formula; symmetry; case; method; remark; result
ilmenite NiTiO3; R-3; Bi substituting for Ti, 1 in 8; r²SCAN+rVV10; not the ground state; substitution energy 8.1 eV
Y3Cu4Si2(110) surface; C2/m; 7.6-Å-thick slab; PBEsol; -; DOS near EF (about ±0.2 eV) 0.633 states/eV per atom
La5B2N4O2; P-1; F dopant on an O site, 1 in every 4 substituted; HSE06; -; substitution energy 0.5 eV
BaBi2F12; P-1; neutral F vacancy (site 5 of 6), 30-atom supercell, referenced to the pure elements; r²SCAN+rVV10; doubtful: a label or description may not fit the structure that was computed; formation energy 2.5 eV
AgMnO2(100) surface; C2/m; 10.7-Å-thick slab; vdW-DF-C09; not the ground state; conduction band minimum below the vacuum level 4.5 eV
Zr2S3Se; C2/m; -; rVV10; -; softest optical mode frequency at q = 0 (negative if unstable) 49.12 cm^-1
PdNiSn; P-62m; (10-10) surface, 12.2 Å film; SG4; -; electron work function 4.6 eV
RuRh2; I4/mmm; neutral Rh vacancy, 27-atom cell, Ru-rich; PET-OMat-S (machine-learned potential); -; formation energy 2.4 eV
In4GaNAs4; I-4; (100) surface, 9.1 Å film; HSE06; -; conduction band minimum below the vacuum level 3.8 eV
Ag2HgGeSSe3; Cm; Sn substituting for Ge, 1 in 4; optB88-vdW; -; calculated HOMO-LUMO energy gap ΔEHL 0.042 eV
Pd6ZnSi; I4/mmm; (100) surface, 4.0 Å film; r²SCAN+rVV10; doubtful; DOS near EF (about ±0.2 eV) 0.477 states/eV per atom
ScAgSn2Se4; P2/m; neutral Sn vacancy (site 1 of 2), 32-atom supercell, referenced to the pure elements; PBEsol; -; formation energy -0.4 eV